Computed values

incoming H atom adsorbed on Rh(211) with 7.5 C per nm² already on the surface, cell cross-section 1.07 nm^2
functional: rev-vdW-DF2
remark: the surface itself rearranges; the search may have missed a lower arrangement of the layer; may include a further rebuilding of the surface
closest H(ads)–Rh(surf) contact: 1.84 Å